Q: What does hybrid DFT (HSE06) give for Ni_{Ge} in triclinic ordered GeSe₀.₂₅S₀.₇₅ (space group P1̄) (chemically ordered alloy, 2i site, 3 S neighbors, mean bond length 2.44 Å) (remark: this method missed its lab check on levels)?
A: The PL FWHM (300 K, electron capture, initial charge 0) is 0.30 eV.

Q: What does DD-RSH-CAM give for P_{Se} in cubic ordered ZnSe₀.₂₅S₀.₇₅ (space group P4̄3m) (alloy with ordered site occupancies) (remark: this method missed its lab check on levels)?
A: The PL FWHM (300 K, electron capture, initial charge 0) is 0.41 eV.